Calculated properties

vdW-DF3-opt2 run on Au₄Cu₅Ta [C2/m, #12] finished: theoretical E_gap = 0.0 eV
HSE06 hybrid DFT run on NaNCO [R3m, #160] finished: theoretical E_gap = 5.9 eV
SOGGA run on MnLa₂BaS₅ [I4/mcm, #140], ferromagnetic order finished: theoretical E_gap = 0.5 eV
SCAN+rVV10 run on Pt₂Sn₂TaSe₁₀ [P3̄m1, #164] finished: theoretical E_gap = 0.0 eV
r2SCAN+SOC run on KRb5Cu2Br4 [C2/m], on the lattice of KRb5Au2Br4 finished: theoretical E_gap = 2.5 eV
HSE06 hybrid DFT run on SnCaS₂ [P4/nmm, #129], initially P21/m finished: theoretical E_gap = 0.9 eV
r2SCAN-L run on Ga₆Al₂Y [P6/mmm, #191] finished: theoretical E_gap = 0.0 eV
GGA-PBEsol run on Ni₂Co₅Mn₃ [P3m1, #156] finished: theoretical E_gap = 0.0 eV
LC-ωPBE run on NbBiSn₂O₆ [R3, #146], +4.5% uniaxial deformation along [112̄0], cell otherwise fixed finished: theoretical E_gap = 7.4 eV
AM05 run on Ni₃Pt₄Cu [I4/mmm, #139] finished: theoretical E_gap = 0.0 eV
r2SCAN meta-GGA run on AuCu5Sn6 [C2/m] finished: theoretical E_gap = 0.0 eV
HSE06 hybrid DFT run on Cu₂Pd [C2/m, #12], pressurized to 16 GPa finished: theoretical E_gap = 0.0 eV
DD-RSH-CAM run on 21H-carborundum, (0001) plane strained biaxially by -3% finished: theoretical E_gap = 2.6 eV [expt.: unstrained SiC (phase not stated): band gap 2.3 eV (298 K, one of two polymorphs)]
MS2 run on ordered Mg₀.₆Hg₀.₄S₀.₆Te₀.₄ [I4̄m2, #119] finished: theoretical E_gap = 0.7 eV
HSE06 hybrid DFT run on Sn₃Pd₂Ni₆Sb [Pmm2, #25], [001] axis strained uniaxially by +0.5% finished: theoretical E_gap = 0.0 eV
r2SCAN meta-GGA run on Tl2FeSe2 [Ibam], on the lattice of K2FeSe2 finished: theoretical E_gap = 0.6 eV